Computed values

With r²SCAN+rVV10, we obtain for the reaction Al-O + H2 → Al-H + H-O of one molecule with one Al-O bond in a-Zr2Al2O7 (at one 1.86 Å bond picked for a low transition state, with the attacked Al bonded to 5 O, and the leaving O to 2 Al and 2 Zr at angles of 90°, 132° and 140° to the bond, at the transition state) (remark: a learned potential made the glass) a Bader charge of the attacked Al of 2.50 e, a Bader charge of the leaving O of -1.39 e, a Bader charge of the molecule's attacking H of -0.32 e and a Bader charge of the transferred H of 0.22 e.